First-principles data

We ran EAM (force field) on the Zr-Pt-Pd compound ZrPt4Pd (No. 63) (remark: without LO-TO splitting) and found that its top zone-centre optical mode is 196 cm^-1.
When the (100) surface plane of LaNbMnGe2 (lanthanum niobium manganese germanide) (No. 119) (4.0 Å film) is calculated with DFT (PBEsol), the D(E) averaged from about 0.2 eV below to about 0.2 eV above E_F is 0.875 states/eV per atom, the electron spin polarization in an energy window around E_F is -9.25 % and the maximum atom-resolved spin moment is 2.206 μB.
We ran LAK on a neutral Ta vacancy (site 3 of 3) in Ta3W3Mo (Cm) (28-atom cell) and found that its D(E) averaged from about 0.4 eV below to about 0.4 eV above E_F is 0.676 states/eV per atom.
When the (110) surface of Ti2RuRh (Fm-3m) (10.8 Å film) is calculated with hybrid DFT (HSE06), the calculated E_g is 0.0 eV.
We ran hybrid DFT (HSE06) on the (100) surface plane of NiSeO3 (nickel selenite) (No. 62) (11.7 Å film) (remark: not the ground state) and found that its EA is 4.2 eV.
When Mn4Be3Si3O12Se (No. 218) is calculated with hybrid DFT (HSE06) (remark: not the ground state), the mean atomic volume is 13 Å^3/atom.
We ran DFT (r2SCAN) on Ca2RhPdN (calcium rhodium palladium nitride) (No. 123) and found that its D(E) averaged from about 0.4 eV below to about 0.4 eV above E_F is 0.413 states/eV per atom.
When a Pt substitutional on Ta (Pt(Ta)) in TaAs (tantalum arsenide) (No. 109) (1 in 18) is calculated with optPBE-vdW, the energy of substitution is 2.4 eV.
When a vanadium substitutional on Mo in CsScMo2O8 (cesium scandium molybdate) (No. 164) (1 in 6) is calculated with DFT (r2SCAN), the a-axis lattice constant is 5.820 Å, the lattice constant c is 8.087 Å, the average bond length at the dopant site (4 nearest neighbors) is 1.705 Å and the atomic volume change ΔΩ/Ω_0 is -0.495 %.
When Ge substituting for In in Co4InSe8 (F-43m) (1 in 4) is calculated with hybrid DFT (HSE06), the energy of substitution is 0.2 eV.
When RbKN6 (I422) is calculated with HSEsol, the calculated E_g is 5.5 eV.
When a (010)-oriented film of Ba-Ag-Sn compound Ba2Ag2Sn (about 13 Å thick (on the ordered crystal's own axes), with Zn for the outermost Ag) is calculated with DFT (PBEsol), the D(E) averaged from about 0.2 eV below to about 0.2 eV above E_F is 0.495 states/eV per atom.
When the neutral Ge vacancy (V(Ge)) in SrPdRuGe2 (strontium palladium ruthenium germanide) (No. 119) (25-atom cell, from the pure elements) is calculated with SCAN (remark: doubtful: it includes the strain energy of another functional's geometry), the energy of formation is 2.9 eV.
We ran PET-OMat-S (machine-learned potential) on the (10-11) surface plane of Sr4Te3 (strontium telluride) (No. 166) (11.9 Å film) and found that its surface formation energy is 0.5 J/m².
When the (11-20) surface plane of α-CTa2 (No. 164) (4.6 Å film) is calculated with DFT (r2SCAN), the D(E) averaged from about 0.2 eV below to about 0.2 eV above E_F is 0.733 states/eV per atom.
We ran optB86b-vdW on a two-dimensional (2D) nanosheet of SnSSe (No. 12) (2 layers) and found that its EA is 5.4 eV.
When the (100) surface plane of EuPdGe3 (europium palladium germanide) (No. 107) (4.4 Å film) is calculated with HISS, the calculated E_g is 0.0 eV.
When the (11-20) surface of Ti4AlC2S (P-6m2) (7.8 Å film) is calculated with GAM, the workfunction is 3.4 eV.
When Zn3HgSe4 (Cm) is calculated with MACE-MPA-0 (machine-learned potential), the Hill shear modulus is 20.01 GPa, the Young's modulus E in the Hill approximation is 53.14 GPa, the Γ-point frequency of the computational cell's topmost phonon branch is 198.1 cm^-1, the formation energy referenced to the P63mc phases of ZnSe and HgSe is 20.62 meV/atom, the ν_H is 0.328 and the v_L (polycrystal) is 3.663 km s⁻¹.
When the (001) surface plane of Np2Se5 (neptunium selenide) (No. 137) (10.3 Å film) is calculated with DFT (r2SCAN) (remark: doubtful: the k-mesh, or the interpolation on it, may be too coarse), the maximum atom-resolved spin moment is 3.627 μB.
We ran DFT (LDA) on the neutral Sc vacancy (V(Sc)) (site 2 of 2) in Y2Sc3GaN6 (yttrium scandium gallium nitride) (No. 12) (36-atom cell, from the pure elements) (remark: doubtful: it includes the strain energy of another functional's geometry) and found that its energy of formation is 9.2 eV.
We ran hybrid DFT (HSE06) on a two-dimensional (2D) nanosheet of HgPH3 (No. 11) (1 layer) and found that its calculated E_g is 3.2 eV.
We ran DFT (LDA) on NbWC2 (niobium tungsten carbide) (No. 44) and found that its D(E) averaged from about 0.4 eV below to about 0.4 eV above E_F is 0.521 states/eV per atom.
We ran hybrid DFT (HSE06) on the (010) surface plane of ScTaO4 (scandium tantalate) (No. 31) (12.6 Å film) and found that its EA is 2.6 eV.
We ran hybrid DFT (HSE06) on the (110) surface plane of Rh-Pd-Ni-Al compound RhPdNiAl (No. 216) (8.4 Å film) (remark: doubtful) and found that its workfunction is 4.4 eV.
When a Hf substitutional on Ti (Hf(Ti)) (site 1 of 2) in TiGeO4 (No. 47) (1 in 8) is calculated with PET-OMat-S (machine-learned potential), the energy of substitution is -1.1 eV.
We ran MACE-MPA-0 (machine-learned potential) on a neutral Pb-on-Te antisite defect (Pb(Te)) in Pb4S2SeTe (No. 5) (32-atom cell, from the pure elements) and found that its energy of formation is 1.9 eV.
When Ti substituting for Mo (site 1 of 3) in Mo3VS3Se5 (P3m1) (1 in 9) is calculated with rVV10, the energy of substitution is -0.5 eV.
When a Be substitutional on Ge (Be(Ge)) in rutile germania (1 in 16) is calculated with r2SCAN+D3(BJ) (remark: doubtful: it includes the strain energy of another functional's geometry), the energy of substitution is 3.3 eV.
We ran DFT (r2SCAN) on the neutral Zn vacancy (V(Zn)) (site 6 of 7) in CdZn7O8 (cadmium zinc oxide) (No. 156) (64-atom cell) (remark: doubtful: the moment doesn't fit the electron count, so bands are partly filled on this k-mesh) and found that its calculated largest E_g near the Fermi energy is 0.573 eV and its calculated energy gap between occupied and unoccupied states is 0.000 eV.
We ran DD-RSH-CAM on an Y substitutional on Zr (Y(Zr)) in K2Li2ZrTe4 (potassium lithium zirconium telluride) (No. 5) (1 in 4) and found that its calculated largest E_g near the Fermi energy is 2.192 eV and its maximum atom-resolved spin moment is 0.166 μB.
When a (110)-oriented film of Fe-Ir-Al compound Fe4IrAl5 (about 8 Å thick, with Zn for the outermost Al) is calculated with DFT (r2SCAN) (remark: doubtful), the workfunction is 4.6 eV.